When the band of the bend of OH bonded to Si (mixed with the motion of the slab's own bonds; Si-O stretch of OH bonded to Si; the 2nd highest in wavenumber of 3 such; one mode per cell) at the reacting site before the step O-H* + SiMe3(NEt2) → O-SiMe2(NEt2)* + CH4 on amorphous SiO2 with 4.1 OH per nm² (1.5 nm² cell) is calculated with rev-vdW-DF2 (remark: such values missed their lab check in r2SCAN+rVV10; one small patch, and a learned potential made the glass; less sure, as it couples to atoms that were held), the wave number (harmonic) is 851 cm⁻¹.